First-principles data

GGA-PBEsol predicts that the band of the antisymmetric N-C stretch of CH2 bonded to C and N (mixed with the rock of CH3 bonded to C; one mode per cell) at the reacting site after the step O-H* + SiMe3(NEt2) → O-SiMe2(NEt2)* + CH4 on OH-terminated α-cristobalite SiO$_2$(101) with 4.9 single Si-OH groups per nm² (slab model with a cell area of 1.6 nm²) (remark: not checked against measurements; the product may have lower forms) has an infrared intensity per cell for polarization perpendicular to the surface of 0.2 km/mol.